Within r2SCAN+rVV10, a (110) slab of TlUF$_6$ (space group No. 225) (remark: perhaps lowered by a distortion) is found to have a surface energy γ of 0.12 J m-2.
A (010) slab of Rb$_2$ZrAs$_2$ (space group No. 72) was studied in r²SCAN, where its surface energy γ equals 0.20 J m-2.
The (10-10) surface of V2CP MAX phase (space group P63/mmc) was studied in r²SCAN, where its surface energy γ equals 1.85 J m-2.
A (010) slab of GdNi (space group No. 63) was studied in r²SCAN, where its surface energy γ equals 0.87 J m-2.
Within r²SCAN, a (110) slab of Mg$_3$Nb$_2$O$_8$ (space group No. 12) is found to have a surface energy γ of 1.07 J m-2.
The (331) surface of Li2CuAl (space group F-43m) was studied in r²SCAN, where its surface energy γ equals 0.97 J m-2.
A (110) slab of Ca$_4$Al$_6$O$_{12}$Te (space group No. 217) was studied in r²SCAN (remark: may be polar), where its surface energy γ equals 1.40 J m-2.
The (210) surface of Nd2Ru2O7 (space group Fd-3m) was studied in r²SCAN, where its surface energy γ equals 1.55 J m-2.
Within r²SCAN, a (101) slab of Ga$_4$SnO$_7$ (space group No. 31) (remark: may be polar) is found to have a surface energy γ of 0.97 J m-2.
Within r2SCAN+rVV10, a (107) slab of tetragonal yttrium disilicide is found to have a surface energy γ of 0.78 J m-2.
Within r²SCAN, a (110) slab of Cs$_{10}$AsNS$_8$Cl$_4$ (space group No. 44) (remark: perhaps lowered by a distortion) is found to have a surface energy γ of 0.23 J m-2.
Within r²SCAN, the (310) surface of BaCaGa4O8 (space group Imm2) is found to have a surface energy γ of 1.23 J m-2.
Within r²SCAN, a (100) slab of PbSi$_7$ (space group No. 215) is found to have a surface energy γ of 1.08 J m-2.
A (100) slab of Si$_2$BP (space group No. 24) was studied in r²SCAN, where its surface energy γ equals 1.58 J m-2.
A (11-20) slab of Fe$_6$Ga$_2$Al (space group No. 164) was studied in r²SCAN, where its surface energy γ equals 1.80 J m-2.
A (001) slab of Cd$_4$TeSe$_2$S (space group No. 121) was studied in r2SCAN+rVV10, where its surface energy γ equals 0.56 J m-2.
Within r²SCAN, a (010) slab of Sr$_8$MnHf$_7$N$_{16}$ (space group No. 12) is found to have a surface energy γ of 1.15 J m-2.
Within r²SCAN, a (221) slab of Sc$_3$MgO (space group No. 221) is found to have a surface energy γ of 1.40 J m-2.
Within r²SCAN, a (001) slab of Sr$_3$B$_6$O$_{11}$F$_2$ (space group No. 4) is found to have a surface energy γ of 0.85 J m-2.
Within r²SCAN, a (114) slab of Ti$_4$NiC$_2$ (space group No. 139) is found to have a surface energy γ of 2.15 J m-2.
Within r²SCAN, a (210) slab of perovskite CaNbO$_3$ is found to have a surface energy γ of 1.41 J m-2.
Within r2SCAN+rVV10, a (10-11) slab of K$_4$CaBr$_6$ (space group No. 167) is found to have a surface energy γ of 0.29 J m-2.
Within r²SCAN, a (221) slab of YHf$_3$O (space group No. 221) is found to have a surface energy γ of 1.42 J m-2.
A (0001) slab of Ni$_7$TiO$_{16}$ (space group No. 164) (spin-unpolarized) was studied in r2SCAN+U+rVV10, where its surface energy γ equals 0.20 J m-2.
Within r²SCAN, a (101) slab of BaCuSeF (space group No. 129) is found to have a surface energy γ of 0.47 J m-2.
A (102) slab of PrNi$_2$Bi$_2$ (space group No. 129) (spin-unpolarized) was studied in r²SCAN, where its surface energy γ equals 0.78 J m-2.
Within r2SCAN+rVV10, the (110) surface of Hg2CdTe3 (space group Cc) is found to have a surface energy γ of 0.37 J m-2.
Within r²SCAN, a (211) slab of Y$_{12}$Ag$_5$In (space group No. 71) is found to have a surface energy γ of 1.13 J m-2.
A (31-1) slab of ScBO$_3$ (scandium borate) (space group No. 15) was studied in r²SCAN, where its surface energy γ equals 0.91 J m-2.
A (100) slab of CoSn$_2$ (cobalt distannide) (space group No. 140) was studied in r²SCAN, where its surface energy γ equals 0.83 J m-2.
A (110) slab of Cd$_2$InBi$_5$ (space group No. 12) was studied in r2SCAN+rVV10 (remark: perhaps lowered by a distortion), where its surface energy γ equals 0.38 J m-2.
The (10-2) surface of Tl2ThTe3 (space group P21/m) was studied in r2SCAN+rVV10, where its surface energy γ equals 0.26 J m-2.